Simulation summary

IrAu3Sb4P8F48 [P-1, no. 2] by HSE06+D3 → computed smallest direct gap 2.55 eV, mass per unit volume 3.90 g/cc
Pb13Cu2Pd11Zr13 [P1, no. 1] by r2SCAN meta-GGA → net magnetic moment μ 0.00 μB/atom
WNb7Al7MnO32 [Pm, no. 6] by r2SCAN0 (remark: the magnetic order is undecided) → net magnetic moment μ 0.10 μB/atom
Ni2CoSi3(021) surface [Cmmm, no. 65] by r2SCAN meta-GGA → surface energy γ 1.95 J/m^2
PdSr [Fm-3m, no. 225], non-spin-polarized by r2SCAN meta-GGA → V/N 29.2 Å³ per atom
TlI-type AgCl(010) surface by r2SCAN+rVV10 (remark: about 0.5 eV less on a face of like energy; the crystal distorts in a learned potential) → semilocal ionization energy 6.33 eV, electron affinity (semilocal DFT) 5.34 eV [experiment: AgCl (Fm-3m): ionisation energy = 6 eV (photoemission threshold), electron affinity = 3 eV]
PtRhGe2(001) surface [Pmn2_1, no. 31] by r2SCAN meta-GGA → surface energy γ 1.60 J/m^2
ScThSi3Cl [Cmcm, no. 63] by r2SCAN meta-GGA → net magnetic moment μ 0.00 μB/atom
Na3Ge3TaSi2O14 [P1, no. 1] by HSE06 hybrid DFT → computed smallest direct gap 5.70 eV, computed SOC-corrected band gap 5.70 eV
Zr9O2N4(10-12) surface [P-3c1, no. 165] by r2SCAN meta-GGA → surface energy γ 1.99 J/m^2
Li7Nb9O18 [Cm] by r2SCAN meta-GGA → surface energy weighted by Wulff facet area fractions 0.74 J/m^2, fractional area of the dominant set of symmetry-equivalent faces on the Wulff polyhedron 70 %, flatness of the equilibrium crystal shape 4.38, equilibrium crystal shape (ECS) elongation 1, particle sphericity from the Wulff construction 0.64, E_form (5 nm NP) -2.500 eV per atom
ZrTi3N4 [Cmmm] by r2SCAN meta-GGA → V/N 10.2 Å³ per atom
Ta4GeC3(01-15) surface [R-3m, no. 166] by r2SCAN meta-GGA → surface energy γ 2.17 J/m^2
BeCu2SiTe4 [Pc, no. 7] by r2SCAN meta-GGA → V/N 25.1 Å³ per atom
TiGe2O6 [P4_2/mnm, no. 136] by HSE06 hybrid DFT → ΔEf -2.16 eV per atom
Ta4Na6O13 [P2_1, no. 4] by HSE06 hybrid DFT → computed electronic band gap 3.69 eV
Er6NiI10 [P-1] by HSE06 hybrid DFT (remark: 4f levels left out) → computed smallest direct gap 1.16 eV, computed SOC-corrected band gap 1.01 eV
Sn3Al3Pt4Pd4Hf6 [P-4m2, no. 115] by r2SCAN meta-GGA (remark: with spin-orbit coupling) → decomposition energy (negative if stable) 41 meV per atom
Hf2VCrC3 [Cm] by r2SCAN meta-GGA → mass per unit volume 9.80 g/cc, decomposition energy (negative if stable) 93 meV per atom, cohesion energy 6.95 eV per atom, N(EF) 0.28 per eV per atom
Ga3O4F [Pnnm] by r2SCAN meta-GGA → V/N 13.0 Å³ per atom
Au2Cu6Pd4Y [Cm, no. 8] by r2SCAN meta-GGA → mass per unit volume 11.27 g/cc, decomposition energy (negative if stable) 13 meV per atom, cohesion energy 4.23 eV per atom, N(EF) 0.31 per eV per atom
half-Heusler LiMgSb [F-43m] by r2SCAN meta-GGA → V/N 24.3 Å³ per atom
Ba4Te3Br [I4/mmm, no. 139] by r2SCAN+rVV10 → net magnetic moment μ 0.00 μB/atom
W3Al2N6 [Cmcm, no. 63] by r2SCAN meta-GGA → net magnetic moment μ 0.00 μB/atom
VCa2SbO6(140) surface [Cmc2_1, no. 36] by r2SCAN meta-GGA → surface energy γ 0.54 J/m^2
AgSbSe2 [Pnma] by r2SCAN+D4 → modulus of elasticity in shear 8 GPa, E-modulus 23 GPa
MnCoN2 [I-42d, no. 122] by r2SCAN meta-GGA → mass per unit volume 5.73 g/cc, decomposition energy (negative if stable) 54 meV per atom, cohesion energy 4.62 eV per atom, N(EF) 0.27 per eV per atom
ZrSiBi [P4/nmm, no. 129] by r2SCAN+rVV10 → mass per unit volume 8.51 g/cc, decomposition energy (negative if stable) 195 meV per atom, cohesion energy 4.92 eV per atom, N(EF) 0.37 per eV per atom
Ga2BiLaO6 [Cmc2_1, no. 36] by r2SCAN meta-GGA → bulk modulus K 112 GPa
Ta4IrRhIn2Bi8O28 [P1, no. 1] by HSE06 hybrid DFT → computed electronic band gap 2.30 eV
TlMoTaHf [I4/mmm, no. 139] by GGA-PBEsol → net magnetic moment μ 0.00 μB/atom
ordered WTe1.5Se0.5 [Cmce, no. 64] by r2SCAN+rVV10 → net magnetic moment μ 0.00 μB/atom